First-principles data

A neutral Sc-on-In antisite in Sc2InAlN4 (R-3m) (32-atom cell, from the pure elements) was studied in SevenNet-l3i5+D3(BJ) (machine-learned potential), where its formation energy equals -4.7 eV.

A neutral $\mathrm{V_{O}}$ center (site 3 of 3) in NbTi$_{3}$O$_{8}$ (niobium titanium oxide) (Cmmm, #65) (vs. pure elements, 24 atoms/cell) was studied in BLYP (remark: doubtful: it includes the strain energy of another functional's geometry), where its formation energy equals 5.2 eV.

Within PET-OMat-S (machine-learned potential), a neutral $\mathrm{V_{Ir}}$ center in IrNiSi$_{2}$ (iridium nickel silicide) (Pmm2, #25) (vs. pure elements, 32 atoms/cell) is found to have a formation energy of 2.1 eV.

Within revTPSS, a neutral $\mathrm{V_{O}}$ center (5-fold site) in Li$_{2}$CdSiO$_{4}$ (C2/m, #12) ((001) biaxial strain ε = -2.4% (indexed on the ordered crystal's axes), 24 atoms per cell, elemental reference states) (remark: doubtful: it includes the strain energy of another functional's geometry) is found to have a formation energy of 5.3 eV.

Within DFT (r2SCAN), a neutral $\mathrm{Vac_{Si}}$ center in VSi$_{2}$ (vanadium silicide) (P3$_{1}$12, #151) (supercell of 27 atoms, under silicon-rich conditions) is found to have a formation energy of 2.3 eV.

A neutral $\mathrm{V_{O}}$ center in ordered Zn$_{0.25}$Cd$_{0.75}$O (P$\bar{4}$3m, #215) (vs. pure elements, 32 atoms/cell) was studied in MACE-MPA-0 (machine-learned potential), where its formation energy equals 2.7 eV.

Within PET-MAD-S 1.6 (machine-learned potential), a neutral $\mathrm{V_{Se}}$ center in PbSnSSe (R3m, #160) (vs. pure elements, 28 atoms/cell) is found to have a formation energy of 2.1 eV.

Within MACE-MPA-0 (machine-learned potential), a neutral $\mathrm{Co_{Ni}}$ center (site 1 of 2) in CoNi$_{3}$ intermetallic (I4/mmm, #139) (supercell of 32 atoms, under nickel-rich conditions) is found to have a formation energy of 0.0 eV.

Within DFT-PBEsol, a neutral $\mathrm{Al_{Ga}}$ center in ordered Ga$_{0.5}$Al$_{0.5}$P (R3m, #160) (vs. pure elements, 28 atoms/cell) (remark: doubtful: it includes the strain energy of another functional's geometry) is found to have a formation energy of -0.4 eV.

A neutral $\mathrm{Li_{i}}$ center in ordered Cd$_{0.5}$Zn$_{0.5}$In$_{2}$O$_{4}$ (F$\bar{4}$3m, #216) (vs. pure elements, 28 atoms/cell) was studied in PBE+D3 (remark: doubtful: it includes the strain energy of another functional's geometry), where its formation energy equals -0.5 eV.

A neutral $\mathrm{V_{C}}$ center (next to 3 Si and 1 Ti) in TiSiC$_{2}$ (P6$_{3}$mc, #186) (vs. pure elements, 32 atoms/cell) was studied in DFT-PBEsol, where its formation energy equals 2.1 eV.

A neutral $\mathrm{V_{In}}$ center (next to 1 As and 3 Sb) in ordered InAs$_{0.5}$Sb$_{0.5}$ (P3m1, #156) (vs. pure elements, 36 atoms/cell) was studied in SevenNet-0 (machine-learned potential), where its formation energy equals 1.1 eV.